compound  symmetry  case  functional  calculated band gap [eV]
TiTaNbAl  F-43m  on the lattice of TiTaMoAl  LDA  0.00